compound	system	functional	lowest Wiberg bond order from Te to F	highest Wiberg bond order from Te to F	Wiberg bond order from Te to oxo	lowest Wiberg bond order from Te to hydroxide	highest Wiberg bond order from Te to hydroxide
aqueous [TeOF2(OH)3]⁻ ion	octahedral, singlet	ωB97M-V/SMD//B3LYP-D4 with no outer waters	0.41	0.42	0.99	0.59	0.60